When SnGeTe2 [Cm] (-1% biaxial strain in the (100) plane) is calculated with LDA (remark: doubtful), the shortest distance from Te to its first shell of neighbours is 2.828 Å.
We ran rev-vdW-DF2 on Sn2BiSb3Te8 [Cm] and found that its shortest distance from Te to its first shell of neighbours is 3.004 Å and its longest distance from Te to its first shell of neighbours is 3.250 Å.
We ran rVV10 on SnHgSeTe [Pm] and found that its shortest distance from Te to its first shell of neighbours is 3.028 Å and its longest distance from Te to its first shell of neighbours is 3.369 Å.
When ordered MoS0.5Se0.5Te [Cm] is calculated with rVV10, the shortest distance from Te to its first shell of neighbours is 2.740 Å and the longest distance from Te to its first shell of neighbours is 2.773 Å.
When Ge$_2$SeTe [P2$_1$/m] is calculated with r2SCAN+rVV10, the shortest distance from Te to its first shell of neighbours is 2.794 Å and the longest distance from Te to its first shell of neighbours is 3.400 Å.
We ran PBE on Au$_2$PTe$_3$I$_2$ [Pm] and found that its shortest distance from Te to its first shell of neighbours is 2.532 Å and its longest distance from Te to its first shell of neighbours is 2.836 Å.
When HfSnSe2Te2 [Pm] is calculated with r2SCAN+D3(BJ), the shortest distance from Te to its first shell of neighbours is 2.893 Å and the longest distance from Te to its first shell of neighbours is 2.952 Å.
We ran LDA on Cd$_6$Se$_5$Te [Cm] and found that its shortest distance from Te to its first shell of neighbours is 2.739 Å and its longest distance from Te to its first shell of neighbours is 2.765 Å.
We ran PBEsol on Cd$_3$SeTe$_2$ [C2] and found that its shortest distance from Te to its first shell of neighbours is 2.811 Å and its longest distance from Te to its first shell of neighbours is 2.833 Å.
When Bi$_2$Sb$_2$STe$_5$ [C2/m] is calculated with PBE+D3(BJ), the shortest distance from Te to its first shell of neighbours is 2.992 Å and the longest distance from Te to its first shell of neighbours is 3.158 Å.
When Sn6SSe3Te2 [C2/m] is calculated with r2SCAN, the shortest distance from Te to its first shell of neighbours is 3.075 Å and the longest distance from Te to its first shell of neighbours is 3.190 Å.
When Sb4OSe4Te [Cm] is calculated with PBE+D3(BJ), the shortest distance from Te to its first shell of neighbours is 2.935 Å and the longest distance from Te to its first shell of neighbours is 3.457 Å.
We ran PBE+D3(BJ) on Sn$_4$S$_3$Se$_2$Te$_3$ [Pm] and found that its shortest distance from Te to its first shell of neighbours is 2.896 Å and its longest distance from Te to its first shell of neighbours is 2.944 Å.
When Te$_2$As$_2$S [C2/m] is calculated with PBE+D3(BJ), the shortest distance from Te to its first shell of neighbours is 2.707 Å and the longest distance from Te to its first shell of neighbours is 3.017 Å.
We ran r2SCAN on GST [Cm] and found that its shortest distance from Te to its first shell of neighbours is 2.715 Å and its longest distance from Te to its first shell of neighbours is 3.379 Å.
When W$_2$Mo$_2$S$_3$Te$_5$ [Pm] is calculated with rev-vdW-DF2, the shortest distance from Te to its first shell of neighbours is 2.703 Å and the longest distance from Te to its first shell of neighbours is 2.751 Å.
When HgZn7SeTe7 [Pm] is calculated with r2SCAN, the shortest distance from Te to its first shell of neighbours is 2.624 Å and the longest distance from Te to its first shell of neighbours is 2.785 Å.
When BiSb$_3$SeTe$_5$ [Cm] is calculated with r2SCAN+D3(BJ), the shortest distance from Te to its first shell of neighbours is 2.991 Å and the longest distance from Te to its first shell of neighbours is 3.236 Å.
When SnPtTe$_4$ [P2/m] is calculated with PBEsol, the shortest distance from Te to its first shell of neighbours is 2.722 Å and the longest distance from Te to its first shell of neighbours is 2.986 Å.
We ran r2SCAN on beta-silver telluride [P2$_1$/c] and found that its shortest distance from Te to its first shell of neighbours is 2.868 Å and its longest distance from Te to its first shell of neighbours is 3.188 Å.
When SnGe4SeTe4 [Cm] is calculated with r2SCAN, the shortest distance from Te to its first shell of neighbours is 2.797 Å and the longest distance from Te to its first shell of neighbours is 3.358 Å.
When Pb$_6$S$_3$SeTe$_2$ [C2/m] is calculated with PBE, the shortest distance from Te to its first shell of neighbours is 3.220 Å and the longest distance from Te to its first shell of neighbours is 3.251 Å.
We ran r2SCAN on Sn$_4$Ge$_2$Se$_3$Te$_3$ [P2/m] and found that its shortest distance from Te to its first shell of neighbours is 2.939 Å and its longest distance from Te to its first shell of neighbours is 3.088 Å.
We ran PBE+D3(BJ) on TiMoTe$_4$ [P2$_1$/m] and found that its shortest distance from Te to its first shell of neighbours is 2.687 Å and its longest distance from Te to its first shell of neighbours is 2.815 Å.